Q: What does SevenNet-l3i5 (machine-learned potential) give for ScHfAu4Si2 (No. 38) (-0.8% biaxial strain in the (001) plane)?
A: The volume is 17.7 Å³/atom.